Computed values

- Rb$_3$(OH)$_3$·2H$_2$O (space group Pm, no. 6): r²SCAN+rVV10 ferroelectric double-well depth 91.4 meV per atom, polarisation switching energy barrier E$_b$ 91.4 meV per atom
- Mg(OH)$_2$·H$_2$O (space group P1, no. 1): r²SCAN+rVV10 ferroelectric double-well depth 140.1 meV per atom, polarisation switching energy barrier E$_b$ 140.1 meV per atom
- NaSiO$_2$(OH) (space group P1, no. 1): r²SCAN+rVV10 ferroelectric double-well depth 37.4 meV per atom, polarisation switching energy barrier E$_b$ 237.5 meV per atom
- wurtzite beryllium oxide (space group P6$_3$mc, no. 186): r²SCAN, an upper bound ferroelectric double-well depth 132.4 meV per atom, polarisation switching energy barrier E$_b$ 155.6 meV per atom
- Ca$_2$BiO$_2$(AsO$_4$) (space group Cmc2$_1$, no. 36): r²SCAN ferroelectric double-well depth 52.1 meV per atom, polarisation switching energy barrier E$_b$ 52.1 meV per atom